1. Mg$_{2}$BiAsP$_{2}$ [P1]: DFT (PBEsol) (remark: doubtful) average high-frequency dielectric constant 15.64, orientationally averaged refractive index in the long-wavelength limit 3.955
2. K$_{3}$Cu$_{2}$AgC$_{6}$ [C2/m]: r2SCAN+D4 average high-frequency dielectric constant 3.629, orientationally averaged refractive index in the long-wavelength limit 1.905